C$_{14}$H$_{15}$ClO$_2$S [P$\bar{1}$] / r²SCAN+rVV10 / mean atoms-in-molecules (AIM) basin volume for C 9.3 Å³ / mean atoms-in-molecules (AIM) basin volume for H 6.5 Å³ / mean atoms-in-molecules (AIM) basin volume for O 16.2 Å³ / mean atoms-in-molecules (AIM) basin volume for S 15.8 Å³ / mean atoms-in-molecules (AIM) basin volume for Cl 29.6 Å³
AlBaBi$_2$Li [I$\bar{4}$m2] / r²SCAN+rVV10 / mean atoms-in-molecules (AIM) basin volume for Li 3.8 Å³ / mean atoms-in-molecules (AIM) basin volume for Ba 30.1 Å³ / mean atoms-in-molecules (AIM) basin volume for Al 15.9 Å³ / mean atoms-in-molecules (AIM) basin volume for Bi 48.7 Å³